DFT results

With r²SCAN+rVV10, we obtain for a full inhibitor layer of pinacolborane (bound by HBpin + H* → BC6H12O2* + H2) on a-SiO2 (4.1 OH/nm²) (lateral cell area 1.45 nm², 2.8 molecules per square nanometre) (remark: this method missed its lab check on layers' densities and losses; one patch of a glass that a learned potential made; sensitive to the site; the slab has a lower form; this layer may not form) an average reaction energy per molecule of -1.34 eV and a ΔE_r of re-attaching the weakest-held molecule of -0.97 eV.
Calculations on a full inhibitor layer of 1,2,4-triazole (bound by triazole + OH* → C2H2N3* + H2O) on a-HfO2 (6.7 OH/nm²) (lateral cell area 1.19 nm², 4.2 molecules per square nanometre) with r²SCAN+rVV10 (remark: this method missed its lab check on layers' densities and losses; one patch of a glass that a learned potential made) yield an average reaction energy per molecule of -0.35 eV and a ΔE_r of re-attaching the weakest-held molecule of -0.12 eV.
Calculations on a full inhibitor layer of butylsilane (bound by SiH3(nBu) → SiC4H10* + H2) on clean (0001) facet of Ru (lateral cell area 1.57 nm², 6.3 molecules per square nanometre) with optB88-vdW//r²SCAN+rVV10 (remark: r2SCAN+rVV10 missed its lab check on layers' densities and losses; some protons have moved) yield an average reaction energy per molecule of -2.07 eV and a ΔE_r of re-attaching the weakest-held molecule of -1.46 eV.
Calculations on a full inhibitor layer of trimethoxy(phenyl)silane (bound by SiPh(OMe)3 + H* → SiC8H11O2* + CH4O) on a-Al2O3 (7.2 OH/nm²) (lateral cell area 1.11 nm², 2.7 molecules per square nanometre) with HSE06-D3(BJ)//r²SCAN+rVV10 (remark: r2SCAN+rVV10 missed its lab check on layers' densities and losses; one patch of a glass that a learned potential made; sensitive to the site; the full layer is bonded otherwise than a lone molecule; the slab has a lower form) yield an average reaction energy per molecule of -0.98 eV and a ΔE_r of re-attaching the weakest-held molecule of -0.82 eV.
Calculations on a full inhibitor layer of benzaldehyde (bound by benzaldehyde → C7H5O* + ½ H2) on clean (111) facet of Cu (lateral cell area 1.48 nm², 4.7 molecules per square nanometre) with RPBE//r²SCAN+rVV10 (remark: r2SCAN+rVV10 missed its lab check on layers' densities and losses; the full layer is unfavourable at 200 °C and 100 Pa; this layer may not form) yield an average reaction energy per molecule of 1.44 eV and a ΔE_r of re-attaching the weakest-held molecule of 2.56 eV.
With rev-vdW-DF2//r²SCAN+rVV10, we obtain for a full inhibitor layer of pinacolborane (bound by HBpin + H* → BC6H12O2* + H2) on a-Si3N4 with 4.3 NH2/nm² and 4.3 NH/nm² (lateral cell area 1.16 nm², 1.7 molecules per square nanometre) (remark: r2SCAN+rVV10 missed its lab check on layers' densities and losses; one patch of a glass that a learned potential made; the slab has a lower form) an average reaction energy per molecule of -1.19 eV and a ΔE_r of re-attaching the weakest-held molecule of -1.21 eV.
Calculations on a full inhibitor layer of trimethylamine (bound by NMe3 → C3H8N* + ½ H2) on bare W(110) (1.48 nm² cell, 3.4 molecules per nm²) with r²SCAN+rVV10 (remark: this method missed its lab check on layers' densities and losses; its electronic state is in doubt) yield an average reaction energy per molecule of -1.11 eV and a ΔE_r of re-attaching the weakest-held molecule of -0.70 eV.
With RPBE//r²SCAN+rVV10, we obtain for a full inhibitor layer of trimethoxy(propyl)silane (bound by Si(nPr)(OMe)3 → SiC5H13O2* + CH2O* + ½ H2) on clean (110) facet of Mo (lateral cell area 1.54 nm², 2.0 molecules per square nanometre) (remark: r2SCAN+rVV10 missed its lab check on layers' densities and losses; the first product reacted further) an average reaction energy per molecule of 0.36 eV and a ΔE_r of re-attaching the weakest-held molecule of 0.80 eV.
Calculations on a full inhibitor layer of aniline (bound by aniline → C6H6N* + ½ H2) on clean (0001) facet of Co (lateral cell area 1.47 nm², 2.0 molecules per square nanometre) with RPBE//r²SCAN+rVV10 (remark: r2SCAN+rVV10 missed its lab check on layers' densities and losses) yield an average reaction energy per molecule of 0.94 eV and a ΔE_r of re-attaching the weakest-held molecule of 1.21 eV.
Calculations on a full inhibitor layer of 1-hexyne (bound by BuCCH → C6H9* + ½ H2) on bare TiN(100) (1.78 nm² cell, 5.6 molecules per nm²) with RPBE//r²SCAN+rVV10 (remark: r2SCAN+rVV10 missed its lab check on layers' densities and losses; its electronic state is in doubt; the full layer is unfavourable at 200 °C and 100 Pa) yield an average reaction energy per molecule of 0.49 eV and a ΔE_r of re-attaching the weakest-held molecule of 1.19 eV.
Calculations on a full inhibitor layer of butylphosphonic acid (bound by BuPO3H2 + OH* → PC4H10O3* + H2O) on a-TiO2 (4.1 OH/nm²) (lateral cell area 1.46 nm², 3.4 molecules per square nanometre) with rev-vdW-DF2//r²SCAN+rVV10 (remark: r2SCAN+rVV10 missed its lab check on layers' densities and losses; one patch of a glass that a learned potential made) yield an average reaction energy per molecule of -1.15 eV and a ΔE_r of re-attaching the weakest-held molecule of -0.88 eV.
Calculations on a full inhibitor layer of butylphosphonic acid (bound by BuPO3H2 + OH* → PC4H10O3* + H2O) on hydroxylated monoclinic ZrO2(-111), with 4.5 bridging OH per nm² (1.33 nm² cell, 4.5 molecules per nm²) with ωB97M-V//r²SCAN+rVV10 (remark: r2SCAN+rVV10 missed its lab check on layers' densities and losses) yield an average reaction energy per molecule of -1.90 eV and a ΔE_r of re-attaching the weakest-held molecule of -1.89 eV.